Computed values

MnP-type iron(III) phosphide by GGA-PBEsol (remark: not the ground state) → magnetic moment per atom 0.18 μB/atom
MnNi7O8 (Fm-3m) by PBE+U → magnetic moment per atom 0.19 μB/atom
antifluorite dipotassium hexabromorhenate by HSE06@PBE (remark: not the ground state) → magnetic moment per atom 0.33 μB/atom
InCoO3 (Pm-3m) by GGA-PBEsol → magnetic moment per atom 0.29 μB/atom
CuCrTiS4 (Imma) by DFT-LDA → magnetic moment per atom 0.42 μB/atom
VCo2Ge (Fm-3m) by GGA-PBEsol → magnetic moment per atom 0.69 μB/atom
SrLaFeTiO6 (F-43m), +1.5% uniaxial strain along [111], other dimensions held by GGA-PBEsol → magnetic moment per atom 0.10 μB/atom
Fe5Co6Pt (Pmmm), +1.8% [100]/[001] shear strain by DFT-LDA → magnetic moment per atom 1.89 μB/atom
face-centered cubic cobalt metal by r²SCAN → magnetic moment per atom 1.89 μB/atom; vs expt.: saturation moment per atom = 1.7 μB (close-packed cubic)
NiZnO2 (P-4m2) by AM05 (remark: not the ground state) → magnetic moment per atom 0.00 μB/atom
MnFePdNi (Pmm2) by RPBE → magnetic moment per atom 1.93 μB/atom
AgNiZr2F11 (C2/m) by PBE+U → magnetic moment per atom 0.13 μB/atom
ScVNb2O8 (C222), constrained to the ScAlNb2O8 lattice by HSE → magnetic moment per atom 0.17 μB/atom
CrNiP8 (P-31c) by GGA-PBE → magnetic moment per atom 0.00 μB/atom
CoTiCu2 (Pmmm), constrained to the CoNiCu2 lattice by DFT-LDA → magnetic moment per atom 0.00 μB/atom
MnFeB8 (P2/m) by GGA-PBE → magnetic moment per atom 0.05 μB/atom
FeCr3C4 (Pmmm) by GGA-PBE → magnetic moment per atom 0.67 μB/atom
L21 MnNi2Al by GGA-PBE → magnetic moment per atom 1.01 μB/atom
Li2NiTiS4 (P2/m) by GGA-PBE → magnetic moment per atom 0.07 μB/atom
FeCo2Sn3 (Cmmm), under uniaxial strain of -0.5% in the [100] direction by GGA-PBE → magnetic moment per atom 0.27 μB/atom
Ag6Ti2CrF18 (P-3m1) by r²SCAN → magnetic moment per atom 0.07 μB/atom
MnNbP2 (P-3m1), under 4.5 GPa by LDA+SOC → magnetic moment per atom 0.40 μB/atom
Sr2MgReO6 (Fm-3m) by GGA-PBE → magnetic moment per atom 0.10 μB/atom
PbCr2GeO6 (P4mm) by DFT-LDA → magnetic moment per atom 0.40 μB/atom